First-principles data

crystal & space group & case & method & remark & result \\
\hline
Sr$_2$BN$_2$Br & #166 & - & PET-OMat-S (machine-learned potential) & - & volume per atom 22.2 Å^3/atom \\
SnAu$_2$MgTe$_4$ & #82 & - & SevenNet-l3i5 (machine-learned potential) & without LO-TO splitting & highest-frequency Γ mode without LO–TO splitting 232 cm^-1 \\
PtRuZrSc & #216 & (001) biaxial strain, ε = +2% & DFT (r2SCAN) & doubtful & energy relative to the unstrained structure 0.243 meV/atom \\
Zr$_2$YN$_3$ & #139 & - & DFT-PBEsol & - & ρ(300 K) 17.6 micro-ohm cm \\